Calculated properties

amorphous InGaZnO₄ (a-InGaZnO₄), In atom (with a share of the trapped electrons; neighbours O at 2.11, 2.15 and 2.18 Å; nearest metal In at 2.84 Å; 1.31 Å from the defect) at an O vacancy (charge 0; the missing O was bonded to 3 In and 1 Zn; nearest metals In at 1.3 Å, In at 2.1 Å, Zn at 2.2 Å, In at 2.9 Å and Ga at 3.0 Å)
functional: HSE06 on r2SCAN geometries
remark: such values missed their lab check, which had only other elements; a learned potential made the glass; the sign means little, as η is near 1
quadrupole coupling constant C_Q of ¹¹⁵In: 174 MHz
EFG asymmetry parameter η: 0.79